LiBi (P4/mmm) was studied in r2SCAN meta-GGA, where its plasma frequency ω<sub>p</sub> equals 8.72 eV, its v<sub>F</sub>,rms equals 15.0 ×10⁵ m/s, its ρλ equals 10.1 ×10⁻¹⁶ Ω m², its minimum unscreened plasma frequency equals 5.59 eV, its largest intraband plasma frequency equals 9.92 eV and its ρ × λ (best axis) equals 8.43 ×10⁻¹⁶ Ω m².

Ti<sub>6</sub>CuGa<sub>2</sub> (P-62m, hexagonal) was studied in r2SCAN meta-GGA, where its plasma frequency ω<sub>p</sub> equals 1.91 eV, its v<sub>F</sub>,rms equals 1.78 ×10⁵ m/s, its ρλ equals 26.2 ×10⁻¹⁶ Ω m², its minimum unscreened plasma frequency equals 1.20 eV, its largest intraband plasma frequency equals 2.83 eV and its ρ × λ (best axis) equals 12.9 ×10⁻¹⁶ Ω m².

Within r2SCAN meta-GGA, MgPdPt (Pm, monoclinic) is found to have a plasma frequency ω<sub>p</sub> of 5.51 eV, a v<sub>F</sub>,rms of 6.83 ×10⁵ m/s, a ρλ of 11.5 ×10⁻¹⁶ Ω m², a minimum unscreened plasma frequency of 4.51 eV, a largest intraband plasma frequency of 6.59 eV and a ρ × λ (best axis) of 7.89 ×10⁻¹⁶ Ω m².

Ni<sub>5</sub>Ga<sub>3</sub> (Pbam, orthorhombic) was studied in r2SCAN meta-GGA, where its plasma frequency ω<sub>p</sub> equals 3.23 eV, its v<sub>F</sub>,rms equals 2.87 ×10⁵ m/s, its ρλ equals 15.5 ×10⁻¹⁶ Ω m², its minimum unscreened plasma frequency equals 3.07 eV, its largest intraband plasma frequency equals 3.35 eV and its ρ × λ (best axis) equals 14.8 ×10⁻¹⁶ Ω m².

MgZr<sub>2</sub>As<sub>2</sub> (P4/mbm, tetragonal) was studied in r2SCAN meta-GGA, where its plasma frequency ω<sub>p</sub> equals 1.28 eV, its v<sub>F</sub>,rms equals 2.32 ×10⁵ m/s and its ρλ equals 80.6 ×10⁻¹⁶ Ω m².

CuHf<sub>4</sub>N<sub>3</sub> (R-3m, rhombohedral) was studied in r2SCAN meta-GGA, where its plasma frequency ω<sub>p</sub> equals 2.88 eV, its v<sub>F</sub>,rms equals 3.99 ×10⁵ m/s, its ρλ equals 26.9 ×10⁻¹⁶ Ω m², its minimum unscreened plasma frequency equals 2.68 eV, its largest intraband plasma frequency equals 2.98 eV and its ρ × λ (best axis) equals 26.7 ×10⁻¹⁶ Ω m².

Within r2SCAN meta-GGA, Sm<sub>3</sub>Os<sub>2</sub>O<sub>10</sub> (P-1, triclinic) is found to have a plasma frequency ω<sub>p</sub> of 0.56 eV, a v<sub>F</sub>,rms of 0.88 ×10⁵ m/s, a ρλ of 144 ×10⁻¹⁶ Ω m², a minimum unscreened plasma frequency of 0.41 eV, a largest intraband plasma frequency of 0.73 eV and a ρ × λ (best axis) of 90.0 ×10⁻¹⁶ Ω m².

HfRuIrGa (F-43m, cubic) was studied in r2SCAN meta-GGA, where its plasma frequency ω<sub>p</sub> equals 1.11 eV, its v<sub>F</sub>,rms equals 3.72 ×10⁵ m/s and its ρλ equals 177 ×10⁻¹⁶ Ω m².

La<sub>3</sub>ZrSb<sub>5</sub> (P6<sub>3</sub>/mcm, hexagonal) was studied in r²SCAN+rVV10, where its plasma frequency ω<sub>p</sub> equals 3.04 eV, its v<sub>F</sub>,rms equals 4.98 ×10⁵ m/s, its ρλ equals 34.5 ×10⁻¹⁶ Ω m², its minimum unscreened plasma frequency equals 1.77 eV, its largest intraband plasma frequency equals 4.64 eV and its ρ × λ (best axis) equals 18.5 ×10⁻¹⁶ Ω m².

Within r2SCAN meta-GGA, Y<sub>4</sub>Ru<sub>2</sub>Ag (R-3m, rhombohedral) is found to have a plasma frequency ω<sub>p</sub> of 3.14 eV, a v<sub>F</sub>,rms of 4.02 ×10⁵ m/s, a ρλ of 20.9 ×10⁻¹⁶ Ω m², a minimum unscreened plasma frequency of 2.89 eV, a largest intraband plasma frequency of 3.26 eV and a ρ × λ (best axis) of 19.8 ×10⁻¹⁶ Ω m².

L10 CrPt was studied in r2SCAN meta-GGA, where its plasma frequency ω<sub>p</sub> equals 4.87 eV, its v<sub>F</sub>,rms equals 4.87 ×10⁵ m/s, its ρλ equals 10.6 ×10⁻¹⁶ Ω m², its minimum unscreened plasma frequency equals 4.80 eV, its largest intraband plasma frequency equals 5.02 eV and its ρ × λ (best axis) equals 10.1 ×10⁻¹⁶ Ω m².

PtSc<sub>4</sub>Se<sub>2</sub>S (P2/m, monoclinic) was studied in r2SCAN meta-GGA, where its plasma frequency ω<sub>p</sub> equals 2.83 eV, its v<sub>F</sub>,rms equals 3.32 ×10⁵ m/s, its ρλ equals 21.8 ×10⁻¹⁶ Ω m², its minimum unscreened plasma frequency equals 2.62 eV, its largest intraband plasma frequency equals 3.13 eV and its ρ × λ (best axis) equals 18.1 ×10⁻¹⁶ Ω m².

Within r2SCAN meta-GGA, La<sub>2</sub>Ni<sub>4</sub>AuSn<sub>3</sub> (P-4m2, tetragonal) is found to have a plasma frequency ω<sub>p</sub> of 3.80 eV, a v<sub>F</sub>,rms of 3.81 ×10⁵ m/s, a ρλ of 14.1 ×10⁻¹⁶ Ω m², a minimum unscreened plasma frequency of 2.60 eV, a largest intraband plasma frequency of 4.27 eV and a ρ × λ (best axis) of 11.2 ×10⁻¹⁶ Ω m².

Within r2SCAN meta-GGA, Zr<sub>4</sub>Co<sub>7</sub>Ge<sub>6</sub> (Im-3m, cubic) is found to have a plasma frequency ω<sub>p</sub> of 1.38 eV, a v<sub>F</sub>,rms of 1.55 ×10⁵ m/s, a ρλ of 44.5 ×10⁻¹⁶ Ω m² and a current spin polarization of 96 %.

CaLa<sub>2</sub>Ni<sub>3</sub>Pt<sub>6</sub> (R-3m, rhombohedral) was studied in r2SCAN meta-GGA, where its plasma frequency ω<sub>p</sub> equals 2.95 eV, its v<sub>F</sub>,rms equals 3.50 ×10⁵ m/s, its ρλ equals 21.1 ×10⁻¹⁶ Ω m², its minimum unscreened plasma frequency equals 2.44 eV, its largest intraband plasma frequency equals 3.18 eV and its ρ × λ (best axis) equals 19.3 ×10⁻¹⁶ Ω m².

Within r2SCAN meta-GGA, Zr<sub>2</sub>Ga<sub>2</sub>Al (P4/mbm, tetragonal) is found to have a plasma frequency ω<sub>p</sub> of 2.88 eV, a v<sub>F</sub>,rms of 4.33 ×10⁵ m/s, a ρλ of 26.1 ×10⁻¹⁶ Ω m², a minimum unscreened plasma frequency of 2.33 eV, a largest intraband plasma frequency of 3.75 eV and a ρ × λ (best axis) of 14.7 ×10⁻¹⁶ Ω m².